Simulation summary

Ca1 Ga4 Rh1 [Pmma, no. 51] / r2SCAN meta-GGA / Fermi-level DOS projected onto Ca 3d orbitals (per eV per Ca atom) 0.17 / Fermi-level DOS projected onto Rh 4d orbitals (per eV per Rh atom) 0.20 / Fermi-level DOS projected onto Ga 4s orbitals (per eV per Ga atom) 0.023 / Fermi-level DOS projected onto Ga 4p orbitals (per eV per Ga atom) 0.19
C1 Sc1 Sn2 Y3 [Immm, no. 71] / r2SCAN meta-GGA / Fermi-level DOS projected onto Y 4d orbitals (per eV per Y atom) 0.075 / Fermi-level DOS projected onto Sc 3d orbitals (per eV per Sc atom) 0.064 / Fermi-level DOS projected onto Sn 5s orbitals (per eV per Sn atom) 0.002 / Fermi-level DOS projected onto Sn 5p orbitals (per eV per Sn atom) 0.033 / Fermi-level DOS projected onto C 2p orbitals (per eV per C atom) 0.012
La2 S2 Sc1 Te2 [I4/mmm, no. 139] / r2SCAN+rVV10 / Fermi-level DOS projected onto La 5d orbitals (per eV per La atom) 0.81 / Fermi-level DOS projected onto La 4f orbitals (per eV per La atom) 0.34 / Fermi-level DOS projected onto Sc 3d orbitals (per eV per Sc atom) 1.15 / Fermi-level DOS projected onto Te 5s orbitals (per eV per Te atom) 0.015 / Fermi-level DOS projected onto Te 5p orbitals (per eV per Te atom) 0.060 / Fermi-level DOS projected onto S 3p orbitals (per eV per S atom) 0.028
SrIr4Ge6 [I-42m] / r2SCAN meta-GGA / Fermi-level DOS projected onto Sr 4d orbitals (per eV per Sr atom) 0.10 / Fermi-level DOS projected onto Ir 5d orbitals (per eV per Ir atom) 0.15 / Fermi-level DOS projected onto Ge 4s orbitals (per eV per Ge atom) 0.016 / Fermi-level DOS projected onto Ge 4p orbitals (per eV per Ge atom) 0.15
As3 Ca3 Rh2 [Cmcm, no. 63] / r2SCAN meta-GGA / Fermi-level DOS projected onto Ca 3d orbitals (per eV per Ca atom) 0.26 / Fermi-level DOS projected onto Rh 4d orbitals (per eV per Rh atom) 0.76 / Fermi-level DOS projected onto As 4s orbitals (per eV per As atom) 0.024 / Fermi-level DOS projected onto As 4p orbitals (per eV per As atom) 0.39
Ga2 Mg3 Sr1 [Immm, no. 71] / r2SCAN meta-GGA / Fermi-level DOS projected onto Sr 4d orbitals (per eV per Sr atom) 0.38 / Fermi-level DOS projected onto Ga 4s orbitals (per eV per Ga atom) 0.019 / Fermi-level DOS projected onto Ga 4p orbitals (per eV per Ga atom) 0.61
Ca2NiIr3Ge4 [P-4m2] / r2SCAN meta-GGA / Fermi-level DOS projected onto Ca 3d orbitals (per eV per Ca atom) 0.40 / Fermi-level DOS projected onto Ni 3d orbitals (per eV per Ni atom) 0.60 / Fermi-level DOS projected onto Ir 5d orbitals (per eV per Ir atom) 0.60 / Fermi-level DOS projected onto Ge 4s orbitals (per eV per Ge atom) 0.050 / Fermi-level DOS projected onto Ge 4p orbitals (per eV per Ge atom) 0.42
Ca1 In2 La2 Ni4 [C2/m, no. 12] / r2SCAN meta-GGA / Fermi-level DOS projected onto Ca 3d orbitals (per eV per Ca atom) 0.26 / Fermi-level DOS projected onto La 5d orbitals (per eV per La atom) 0.84 / Fermi-level DOS projected onto La 4f orbitals (per eV per La atom) 0.068 / Fermi-level DOS projected onto Ni 3d orbitals (per eV per Ni atom) 0.56 / Fermi-level DOS projected onto In 5s orbitals (per eV per In atom) 0.036 / Fermi-level DOS projected onto In 5p orbitals (per eV per In atom) 0.57
Ca1 Ir1 Sn1 Zn1 [Cmc2_1, no. 36] / r2SCAN meta-GGA / Fermi-level DOS projected onto Ca 3d orbitals (per eV per Ca atom) 0.28 / Fermi-level DOS projected onto Ir 5d orbitals (per eV per Ir atom) 0.49 / Fermi-level DOS projected onto Zn 3d orbitals (per eV per Zn atom) 0.012 / Fermi-level DOS projected onto Sn 5s orbitals (per eV per Sn atom) 0.033 / Fermi-level DOS projected onto Sn 5p orbitals (per eV per Sn atom) 0.49
Cu1 Sn3 Sr1 [Cmcm, no. 63] / r2SCAN meta-GGA / Fermi-level DOS projected onto Sr 4d orbitals (per eV per Sr atom) 0.38 / Fermi-level DOS projected onto Cu 3d orbitals (per eV per Cu atom) 0.10 / Fermi-level DOS projected onto Sn 5s orbitals (per eV per Sn atom) 0.049 / Fermi-level DOS projected onto Sn 5p orbitals (per eV per Sn atom) 0.31
Ba1 Si6 Y2 [P6/mmm, no. 191] / r2SCAN meta-GGA / Fermi-level DOS projected onto Ba 5d orbitals (per eV per Ba atom) 0.33 / Fermi-level DOS projected onto Y 4d orbitals (per eV per Y atom) 0.52 / Fermi-level DOS projected onto Si 3p orbitals (per eV per Si atom) 0.32
Mg5 Zn3 [I4/mcm, no. 140] / r2SCAN meta-GGA / Fermi-level DOS projected onto Zn 3d orbitals (per eV per Zn atom) 0.005